Computed values

Formula & Symmetry & Case & Theory & Remark & Result \\
\hline
monoclinic Al$_{7}$BN$_{8}$ & Cm & Sc on the Al site, alloy with ordered site occupancy, 4b crystallographic site with 4 adjacent nitrogen atoms, 1.90 Å away on average & r2SCAN with HSE06 band edges & - & ZPL (h⁺ capture at q = -1) 4.52 eV; relaxation energy for hole capture in charge state -1 1.18 eV; average phonon energy ⟨ħω⟩ for hole trapping at a defect of charge -1 80 meV; lower-bound estimate of the Huang–Rhys parameter S for hole trapping in charge state -1 14.7; classical barrier ΔE$_{b}$ for non-radiative hole capture in the -1 charge state 2.37 eV; full width at half maximum of the emission band at 300 K for hole capture at charge -1 0.76 eV \\
tetragonal ordered Mg$_{0.5}$Zn$_{0.5}$Se & P$\bar{4}$m2 & W interstitial defect, alloy with ordered site occupancies & DFT-HSE06 & a lower state may be missing; this method missed its lab check on levels & ZPL (h⁺ capture at q = +1) 1.84 eV; relaxation energy for hole capture in charge state +1 0.38 eV; average phonon energy ⟨ħω⟩ for hole trapping at a defect of charge +1 25 meV; lower-bound estimate of the Huang–Rhys parameter S for hole trapping in charge state +1 15.0; classical barrier ΔE$_{b}$ for non-radiative hole capture in the +1 charge state 1.42 eV; free-to-bound emission peak (radiative hole capture, initial q = +1) 1.46 eV \\
Mg3CdTe4 & P-43m & Pb on Cd's site, an ordered alloy & DD-RSH-CAM & - & no-phonon line energy for electron trapping by the defect in charge state +1 2.25 eV; Franck-Condon shift d$_{FC}$ for capture of an electron by a center of charge +1 0.29 eV; ⟨ħω⟩ (e⁻ capture, initial q = +1) 24 meV; lower-bound Huang-Rhys factor for capture of an electron by the defect with charge +1 12.1; configuration-coordinate crossing-point barrier for electron capture by the +1 charge state 3.36 eV; emission peak energy for radiative electron capture in charge state +1 1.96 eV \\
Zn4SeS3 & P-43m & C on Se's site, an ordered alloy & DFT-HSE06 & - & ZPL (h⁺ capture at q = -2) 1.77 eV; relaxation energy for hole capture in charge state -2 0.58 eV; average phonon energy ⟨ħω⟩ for hole trapping at a defect of charge -2 32 meV; lower-bound estimate of the Huang–Rhys parameter S for hole trapping in charge state -2 18.0; classical barrier ΔE$_{b}$ for non-radiative hole capture in the -2 charge state 0.62 eV; free-to-bound emission peak (radiative hole capture, initial q = -2) 1.20 eV \\